diamond cubic Si (space group Fd3̄m), complex of a vacancy and a lithium interstitial, charge +1, spin 1, about Cs symmetry, nucleus: Si with 3 Si at 2.31 to 2.35 Å and 1 Li at 2.46 Å, with the most spin, mean of 2 alike by PBEsol on HSE06 geometries (remark: the isotropic part lacks core polarization) => ²⁹Si isotropic hyperfine coupling constant -31.2 MHz, ²⁹Si dipolar hyperfine coupling T (A∥ = a_iso + 2T) -16.7 MHz